Computed values

Calculations on BYF (BaY2F8) (C2/m, #12) with r²SCAN yield a ΔE_f of -4.43 eV atom⁻¹.

With r2SCAN+rVV10, we obtain for a (111)-oriented Al2Ge2O7 surface (C2/c, #15) a γ_surf of 1.61 J/m^2.

With r²SCAN, we obtain for the (111) surface of ReSi (P4/nmm) a γ_surf of 2.27 J/m^2.

Calculations on SrErAgSe3 (Cmcm, #63) with HSE06 (remark: 4f levels left out) yield a calculated minimum direct energy gap of 2.39 eV.